DFT results

Task: estimate the HSE06 result for Li3Y2ScS3Te3 (space group P31m, No. 157) (remark: doubtful: it includes the strain energy of another functional's geometry).
Answer: formation energy referenced to the P3m1 phases of LiYSTe and LiScSTe 4.804 meV atom⁻¹